Calculated properties

Calculations on a neutral Fe atom interacting with a neutral Tl atom in vacuum (lowest electronic state found) with scalar-relativistic r2SCAN yield an energy of the next electron configuration found above the lowest (2.2 Å apart) of 0.31 eV and an energy of the next electron configuration found above the lowest (2.4 Å apart) of 0.21 eV.
Calculations on a surface O atom (bonded to H and 3 Mg, and to Hf of the adsorbate; donating an H bond to Cl; 0.2 Å above the adsorbate-free surface's top heavy atom; one of 3 alike) beside intact adsorbed HfCl4 on hydroxyl-terminated MgO(111) with 13.1 bridging OH groups per square nanometer (coverage 1.09 per nm²) with r2SCAN+rVV10 yield a bond length O-H of 0.97 Å, a shortest bond length O-Mg of 2.08 Å, a longest bond length O-Mg of 2.31 Å, a bond length O-Hf (to the adsorbate) of 2.27 Å and a hydrogen-bond length from H to its acceptor (donated to Cl) of 2.21 Å.
With PBEsol on r2SCAN geometries, we obtain for interstitial Ta in Ti5Si3 (P63/mcm) (remark: not checked against measurements; it pushes an atom of Ti off its site) a solution energy (against bulk Ta) of 2.76 eV.
With r2SCAN on r2SCAN+rVV10 geometries, we obtain for a C atom (bonded to 2 H, C and S) of intact adsorbed EtSH on bare m-HfO2(-111) surface (coverage 0.76 per nm²) (remark: at best metastable, as a reacted form is lower) a Bader charge of C (ground state) of 0.01 e, a Bader charge of C (with the core hole, counting its charge) of -1.04 e and an adsorbate's gain of Bader electrons with the core hole (which overstates the charge transfer) of 0.17.
With r2SCAN molecular dynamics, we obtain for a recoiling Al atom in Al2O3 (corundum structure, bonded to 6 O, 190-atom cell at 0 K, kicked along [1 -0.12 -0.88 -0.05], 38° from pointing at a bonded neighbour, on a line that passes 0.8 Å from the Al atom 2.7 Å ahead, one trajectory after a recoil of 81 eV) a potential energy over the perfect crystal's (at 407.78 fs) of 21.96 eV.
Calculations on an O atom (neighbours Zn at 2.00 Å (which has 4 O), Zn at 2.01 Å (5 O), Zn at 2.07 Å (4 O), In at 2.18 Å (5 O); 2.35 Å from the defect) at interstitial H (charge 0; as H on metal; nearest metals Zn at 1.7 Å, Zn at 1.7 Å, Ga at 2.8 Å, In at 3.1 Å and In at 3.2 Å) in non-crystalline InGaZnO4 formed by cooling at 3 kelvin per picosecond with HSE06 on r2SCAN geometries (remark: a learned potential made the glass; the structure isn't a minimum in HSE06; this form is never the stable one in HSE06) yield a net s spin on the atom (in its PAW sphere) of 0.007 electrons and a net p spin on the atom (in its PAW sphere) of 0.162 electrons.
Calculations on wurtzite GaN alloyed with B at 8.33% of the cation sites ((0001) film at +3% biaxial strain, one quasi-random Ga44B4N48 cell, uniform polarization reversal through the layered hexagonal structure) with LDA (remark: not checked against measurements) yield a switching barrier of 392.5 meV per formula unit and an energy of the reversed state relative to the start, with the dopants left in place of 0.0 meV per formula unit.
With rev-vdW-DF2 with HSE06 band edges, we obtain for hafnium replacing indium in zinc-blende indium monoantimonide (No. 216) (with the pure elements as reservoirs) (remark: an unsure finite-size correction; not checked against measurements) a formation energy with Fermi level in mid gap of 0.67 eV and a most stable charge with Fermi level in mid gap of 1 e.
Calculations on the reaction Rh(hfac)(CO)2(g) + 1/2 SiH4(g) → Rh(s) + 1/2 SiH3OC(CF3)(CHC(CF3)(O))(g) + 1/2 Hhfac(g) + 2 CO(g) (Hhfac: hexafluoroacetylacetone (enol), hfac: hexafluoroacetylacetonate) with rev-vdW-DF2 (remark: this method missed its lab check, putting depositions too far uphill) yield an electronic reaction energy of 1.05 eV, a reaction free energy with each gas at 1 bar (200 °C) of -0.13 eV, a reaction free energy with each gas at 1 bar (300 °C) of -0.36 eV and a reaction free energy with each gas at 1 bar (400 °C) of -0.59 eV.
With RPBE ΔSCF on r2SCAN+rVV10 geometries, we obtain for a surface Mo atom (bonded to 10 Mo, and to 2 O and Ru of the adsorbate; 0.2 Å above the adsorbate-free surface's top heavy atom) beside reacted RuO4 (split into ORu (on Mo) and 3 × O (on Mo)) on bare (110)-oriented molybdenum surface (coverage 0.89 per nm²) (remark: its lab check passed, but had no case like this; other products may be lower) a core-level Mo 3d5/2 binding energy (from the Fermi level, calibrated to one measured line) of 228.17 eV and a core-level Mo 3d5/2 binding-energy shift (relative to the substrate's own line) of 0.27 eV.
With PBEsol on HSE06 geometries, we obtain for interstitial Pt in beta-Si3N4 (P63/m) (charge +1, spin 1/2, about Ci symmetry, nucleus: Si with 4 N at 1.73 to 1.74 Å, 5.65 Å from the atom with the most spin, mean of 2 alike) (remark: the isotropic part lacks core polarization) an isotropic ²⁹Si hyperfine coupling a of -0.78 MHz and an axial ²⁹Si hyperfine coupling b (A∥ = a + 2b) of -0.22 MHz.
With HSE06 ΔSCF, we obtain for an O atom (bonded to 2 Si at 1.62 Å with an angle of 139°; 5.4 Å into the amorphous SiO2 from the interface) in a stack of Si(001) with an overlayer of SiO2 (model 2) (remark: atoms' shifts narrowly missed their lab check; one small model of the interface) a core-level O 1s binding-energy shift (relative to the mean line inside the amorphous SiO2) of 0.08 eV.
With r2SCAN on r2SCAN+rVV10 geometries, we obtain for a Cl atom (bonded to 3 W of the surface) of reacted TaCl5 (split into Cl4Ta (on W) and Cl (on W)) on bare (110)-oriented tungsten surface (coverage 0.88 per nm²) (remark: other products may be lower) a Bader charge of Cl (ground state) of -0.62 e, a Bader charge of Cl (with the core hole, counting its charge) of -0.11 e and an adsorbate's gain of Bader electrons with the core hole (which overstates the charge transfer) of 0.56.
Calculations on gold replacing silicon in 4H-carborundum (No. 186) (in its lowest form at each charge) with r²SCAN (remark: not checked against measurements) yield a transition level above valence band (0/-1) of 1.24 eV, a pressure coefficient of the transition level's height above the valence band (0/-1) of 3 meV/GPa and a pressure coefficient of the transition level's depth below the conduction band (0/-1) of -1 meV/GPa.
With r2SCAN-D4//ωB97X-D3(BJ), we obtain for the gas-phase dissociative electron attachment e⁻ + ScH(NHMe)2 → Sc(NHMe)2 + H⁻ (remark: not checked against measurements) a thermochemical threshold energy at 0 K of 2.41 eV.
With PBEsol on r2SCAN geometries, we obtain for platinum diffusion by exchange with a vacancy in titanium(III) nitride (No. 225) (on N's site, paired with a vacancy of N, rich limits set by the pure elements or spontaneous vacancies, ignoring other compounds) (remark: the same calculation in r2SCAN missed its lab check; diffusion in real samples may be far faster) an activation energy of diffusion with equilibrium vacancies (Ti-rich) of 3.41 eV and an activation energy of diffusion with equilibrium vacancies (N-rich) of 5.95 eV.
Calculations on the hydrogen-fluorine pair (H(i)–F(i)) in cubic diindium trioxide (in its lowest form at each charge) with HSEsol (remark: not checked against measurements) yield a relaxation volume (charge +1, Fermi level at the valence band top) of 10.1 Å³ and a relaxation volume (charge +1, Fermi level at the conduction band bottom) of 15.6 Å³.
With PBEsol on r2SCAN+rVV10 geometries, we obtain for perovskite BaTiO3 with 1 Ti replaced by Al and 1 O by F in a supercell of 8 formula units (lowest arrangement found, stress-free, space group Cm, pseudocubic axes a ≤ b ≤ c) (remark: this method missed its lab check) an optical permittivity along a of 5.89, an optical permittivity along b of 5.89 and an optical permittivity along c of 5.38.
Calculations on C bound to the Sc vacancy in scandium trialuminide (No. 221) (C next to 4 Al and 1 Sc, including the vacancy's formation, C taken from diamond, removed Sc referred to the pure element) with r2SCAN+rVV10 on rescaled r2SCAN geometries (remark: not checked against measurements; a site further from the vacancy may bind it more) yield a solution energy (without zero-point energy) of 3.66 eV.
With LAK + Boltzmann transport with a constant relaxation time, we obtain for BaNi12B6 (No. 166) (r2SCAN structure) (remark: the same calculation in r2SCAN missed its lab check on Hall coefficients for a constant mean free path; a component's sign depends on the scattering that is assumed) an ordinary weak-field Hall coefficient at 295 K (negative if electron-like) (field along a) of -1.85 ×10⁻¹⁰ m³/C, an ordinary weak-field Hall coefficient at 295 K (negative if electron-like) (field along c) of -0.647 ×10⁻¹⁰ m³/C and an ordinary weak-field Hall coefficient at 295 K (negative if electron-like) (averaged over directions) of -1.45 ×10⁻¹⁰ m³/C.
Calculations on the reaction Mo(MeCp)(CO)2(NO) → Mo(MeCp)(CO)(NO)* + CO (Mo(MeCp)(CO)2(NO) = dicarbonyl(methylcyclopentadienyl)(nitrosyl)molybdenum) on AlN(0001) with three NH2 and one NH3 per four surface Al atoms (1.00 nm² cell, gas at 10 Pa) with transition-state theory on r2SCAN+rVV10 (remark: this method missed its lab check on sticking probabilities; the polar slab has an unscreened field) yield a log10 of the net rate per site in s⁻¹, ignoring competing reactions (150 °C) of -13.7, a log10 of the net rate per site in s⁻¹, ignoring competing reactions (250 °C) of -11.3, a log10 of the net rate per site in s⁻¹, ignoring competing reactions (350 °C) of -9.7 and a log10 of the net rate per site in s⁻¹, ignoring competing reactions (450 °C) of -8.4.
With scalar-relativistic LDA, we obtain for a neutral As atom interacting with a neutral Kr atom in vacuum (lowest electronic state found, relative to the separate atoms) (remark: not checked against measurements) an interaction energy (0.3 Å apart) of 7685.6 eV, an interaction energy (0.35 Å apart) of 5154.6 eV, an interaction energy (0.4 Å apart) of 3602.2 eV, an interaction energy (0.45 Å apart) of 2566.6 eV, an interaction energy (0.5 Å apart) of 1881.7 eV and an interaction energy (0.6 Å apart) of 1071.4 eV.
Calculations on the reaction Ru(chd)(CO)3 → RuC9H8O3* (in which its Ru-C bond parts; Ru(chd)(CO)3 = tricarbonyl(1,3-cyclohexadiene)ruthenium) on Pt (111), bare (1.07 nm² cell) with r2SCAN+rVV10 (remark: not checked against measurements; its electronic state is in doubt) yield a reaction energy (from the separated reactants to the adsorbed products) of -2.94 eV.
With PW6B95-D3(BJ)//ωB97X-D3(BJ), we obtain for the gas-phase reaction SiCl4 + HN(CH3)2 → SiCl3N(CH3)2 + HCl (remark: the same calculation in ωB97M-V missed its lab check on activation energies) an activation enthalpy at 298 K (from separated reactants, singlet path) of 36.2 kJ/mol.
Calculations on an O atom (bonded to 3 Ga; to 1 In and 2 Ga without the defect; 3.52 Å from the defect) at interstitial H (charge -1; as a hydroxyl; nearest metals In at 2.6 Å, In at 2.7 Å, In at 2.9 Å, In at 2.9 Å and Ga at 3.2 Å) in amorphous phase of In-Ga-Zn-O with 3:2:1 cation stoichiometry with HSE06 on r2SCAN geometries (remark: such values missed their lab check; a learned potential made the glass; it may ionize in a larger cell; metals trap two of the electrons, and in HSE06 such forms are almost never as stable as charge +1; the sign means little, as η is near 1) yield a quadrupole coupling C_Q of ¹⁷O of -2.63 MHz.
Calculations on threefold-coordinated Si atom bonded to two N and one O, close to the Si4O5N2/Si(001) interface (1.9 Å into the amorphous Si4O5N2 from interface 1, total charge 0, reaction: Si• + NH3 → Si-NH2 + H) with r2SCAN + transition-state theory with a kT/h prefactor (remark: one path at one site in one model; the bonds that change differ from those named; the released atom ends up bonded, not free; not checked against measurements) yield a log10 of the zero-point-corrected reverse rate per second (at 125 °C) of -0.9 and a log10 of the zero-point-corrected reverse rate per second (at 400 °C) of 5.0.
With LAK on r2SCAN geometries, we obtain for an O atom (bonded to 1 In and 3 Zn; 3.45 Å from the defect) at an O vacancy (charge 0; the missing O was bonded to 2 In, 1 Ga and 1 Zn; nearest metals Ga at 1.6 Å, In at 1.8 Å, Zn at 2.3 Å, In at 2.7 Å and In at 3.5 Å) in amorphous phase of In-Ga-Zn-O with 5:1:6 cation stoichiometry (remark: such values missed their lab check; a learned potential made the glass) a quadrupole coupling C_Q of ¹⁷O of -1.06 MHz.
With optB88-vdW//rev-vdW-DF2, we obtain for N2* on NH-precovered Ru(0001), 5.9 NH nm⁻² (1.02 nm² cell) (remark: the same calculation in rev-vdW-DF2 missed its lab check on clean surfaces) an adsorption energy (negative if bound) of -0.83 eV and a change in adsorption energy from the clean surface (positive if weaker) of -0.10 eV.
Calculations on gaseous ZnCpCl with PBE0-D3(BJ) yield a dipole moment of 3.02 D, a HOMO energy of -7.20 eV, a theoretical HOMO-LUMO gap of 6.37 eV, a zero-point energy of 221.9 kJ/mol, a standard entropy at 298 K of 346 J/(mol K) and a harmonic wavenumber of the strongest infrared band of 817 cm-1.
With one-shot HSE06 on r2SCAN+rVV10 orbitals and geometries, we obtain for a freestanding ZrO2 membrane with (111) faces and 5 cation layers, derived from the polar oIII polymorph (Pca2_1) (polar axis c, at +1.5% biaxial strain, with 1 × (OH⁻ added on the positive face and H⁺ added on the negative face) per 47 Å² cell) (remark: not checked against measurements; sensitive to the arrangement of H; the k-mesh can miss a band edge) an ionisation energy (polarization's positive face) of 7.26 eV, an ionisation energy (polarization's negative face) of 6.74 eV, an electron affinity (polarization's positive face) of 2.03 eV, an electron affinity (polarization's negative face) of 1.50 eV and a theoretical band gap (counting any surface states) of 5.23 eV.
With ωB97M(2)//PBE0-D3(BJ), we obtain for the gas-phase reaction Mo(EtCp)2H2 → Mo(EtCp)H2 + EtCp (remark: not checked against measurements; far from the other functionals; a ground state's spin is unsure) a bond dissociation enthalpy at 298 K of 542.6 kJ/mol.
Calculations on the gas-phase dissociation Si(iBu)Cl2⁺ → SiCl2 + iBu⁺ (rearranged) with ωB97M-V//ωB97X-D3(BJ) (remark: not checked against measurements; unsure, as CCSD(T) disagrees) yield a dissociation energy at 0 K of 1.37 eV.